{"formula": "SrMg2Zn2", "sg": "I4/mmm", "case": "(100) slab, 13.3 Å thick", "xc": "HSE", "remark": "doubtful: it includes the strain energy of another functional's geometry", "surface energy per unit area [J/m2]": 0.76}